First-principles data

GGA-PBEsol gives a neutral Ta antisite on the Mo site (Ta_{Mo}) (site 2 of 3) in TaNb2Mo3 [Pmma, #51] (calculated in a cell of 24 atoms) a near-Fermi-level density of states (DOS, window half-width ≈ 0.4 eV) of 0.767 states/eV per atom. r2SCAN meta-GGA gives Ta-site Ti (Ti_{Ta}) in TaNi5 [Cmmm, #65] (1 out of 6) a substitution energy of -0.39 eV. SevenNet-l3i5 (machine-learned potential) gives SrMnNiAs2 [I-4m2, #119] an elastic constant C44 of 22.61 GPa, a polycrystalline Poisson's ratio ν (Hill average) of 0.337, a longitudinal wave velocity of the polycrystalline aggregate of 3.501 km/s, a polycrystalline shear wave velocity of 1.736 km/s and a Debye temperature ΘD from the average sound velocity of 216.8 K. HSE06 hybrid DFT predicts that the neutral S vacancy (V_{S}) (site 1 of 3) in a sheet of Pt2S3Se (calculated in a cell of 36 atoms) has a z_max − z_min of the atomic positions of 2.787 Å, an average outward displacement of the defect's nearest neighbors of -0.024 Å and a maximum atomic displacement in the host lattice of 0.096 Å. HSE06 hybrid DFT gives a neutral Sc vacancy (next to 1 Sb and 5 Te) in Sc4SbTe3 [Cmmm] (32-atom cell, from the pure elements) (remark: doubtful: it includes the strain energy of another functional's geometry) a formation energy of -0.01 eV. rVV10 predicts that LuH2Br [R-3m, #166] has an elastic constant C13 of 10.63 GPa, an elastic constant C33 of 52.94 GPa, an elastic constant C44 of 9.80 GPa and a polycrystalline Poisson's ratio ν (Hill average) of 0.263. GGA-PBEsol predicts that FePd6Zn5 [C2/m, #12] has a lattice parameter along the a axis of 13.24 Å, a b of 5.707 Å and a unit-cell parameter c of 4.408 Å. r2SCAN meta-GGA predicts that the (11-20) surface of Co3Ag3Cu [R3m] (6.7 Å film) has a magnetization M of 0.83 Bohr magnetons per atom. HSE06 hybrid DFT gives Ca2PtAl3 [P63/mmc, #194] a near-Fermi-level density of states (DOS, window half-width ≈ 0.4 eV) of 0.278 states/eV per atom. GGA-PBEsol gives Hf-site Nb (Nb_{Hf}) in HfTi4C2N3 [I4mm, #107] (1 out of 5) a near-Fermi-level density of states (DOS, window half-width ≈ 0.4 eV) of 0.328 states/eV per atom. vdW-DF-C09 gives the neutral Ba vacancy (V_{Ba}) in BaIrNiAs2 [I-4m2, #119] (calculated in a cell of 25 atoms) a near-Fermi-level density of states (DOS, window half-width ≈ 0.4 eV) of 0.766 states/eV per atom. HSEsol+SOC predicts that the (010) surface of V5Ge [Cmmm] (6.1 Å film) (remark: doubtful: it includes the strain energy of another functional's geometry) has a surface energy σ of 3.61 J/m^2. DFT-LDA gives Rh5Sn7 [I4mm, #107] a near-Fermi-level density of states (DOS, window half-width ≈ 0.4 eV) of 0.442 states/eV per atom. rMS-RPBEl gives the (010) facet of YScGe2 [Pmc21, #26] (16.7 Å thick film) a work function Φ of 3.31 eV. DFT-LDA predicts that RbK2TeH [P4/mmm, #123] (remark: doubtful: it includes the strain energy of another functional's geometry) has a formation energy from the elements of -0.74 eV/atom. GGA-PBEsol predicts that the (110) facet of α-Li2O (4.9 Å thick film) has an electron affinity χ of 1.70 eV. GGA-PBEsol gives RuIrCo2Zn12 [Fmm2, #42] an average volume per atom of 12.9 Å3/atom. AM05 predicts that a neutral Cd antisite on the Te site (Cd_{Te}) (site 3 of 5) in Cd2Zn3Te5 [R3m, #160] (40-site supercell, all Δμ = 0 relative to the elemental phases) (remark: doubtful: it includes the strain energy of another functional's geometry) has a formation energy of 3.44 eV. GGA-PBEsol predicts that the neutral Te vacancy (V_{Te}) (site 1 of 4) in WMo3S4Te4 [Cm, #8] (calculated in a cell of 24 atoms) has a total spin moment per cell of 0.000 μ_B and a highest spin moment of any atom of 0.000 μ_B. vdW-DF-cx gives Ti5MnIr6 [Immm, #71] a near-Fermi-level density of states (DOS, window half-width ≈ 0.4 eV) of 0.696 states/eV per atom, a DOS spin polarization near EF of -13.53 % and a highest spin moment of any atom of 2.894 μ_B. r2SCAN meta-GGA gives LaHf2Pd9 [P4/mmm] a lattice parameter along the a axis of 4.052 Å and a unit-cell parameter c of 12.17 Å. HSE06 hybrid DFT gives a neutral Ga interstitial in La2Au4Ga3Sb [P-4m2] (30-atom cell, from the pure elements) (remark: doubtful: it includes the strain energy of another functional's geometry) a formation energy of 1.73 eV. r2SCAN meta-GGA predicts that the (110) facet of NiZnAl4 [I41/amd, #141] (10.2 Å thick film) has a near-Fermi-level density of states (DOS, window half-width ≈ 0.2 eV) of 0.390 states/eV per atom. vdW-DF-cx predicts that Mg5Rh2Pt [Pbam, #55] has a near-Fermi-level density of states (DOS, window half-width ≈ 0.4 eV) of 0.401 states/eV per atom. r2SCAN meta-GGA gives Ba2SrCaTe4 [P2/m, #10] a B0 of 34 GPa. HSE06 hybrid DFT predicts that a (101) slab of Ti3RuZn2 (~9 Å thick ({310} of the parent cubic lattice), outermost Ti replaced by Zr) (remark: doubtful) has a work function Φ of 3.55 eV. WC predicts that the (10-10) facet of ZrNi2Sn [P63/mmc, #194] (11.0 Å thick film) (remark: doubtful: it includes the strain energy of another functional's geometry) has a surface energy σ of 2.49 J/m^2. HSE06 hybrid DFT gives a neutral P vacancy in InAl3N3P [Pm] (32-atom cell) a calculated widest gap in the density of states around EF of 1.791 eV and a calculated ε(lowest unoccupied) − ε(highest occupied) of 0.000 eV. SevenNet-l3i5 (machine-learned potential) predicts that Li6BiSb [C2/m] has an average volume per atom of 20.6 Å3/atom. GGA-PBEsol predicts that Cu-site Ni (Ni_{Cu}) in YCu6O8Cl [Fm-3m, #225] (1 out of 12) has a substitution energy of -0.45 eV. PET-OMAD-S (machine-learned potential) predicts that PtSe2 [R-3m, #166] (remark: doubtful: it includes the strain energy of another functional's geometry) has a formation energy from the elements of -0.39 eV/atom. HSE06 hybrid DFT gives RbH3O2 [Cmc21] a lattice parameter along the a axis of 4.214 Å, a b of 11.23 Å and a unit-cell parameter c of 6.033 Å.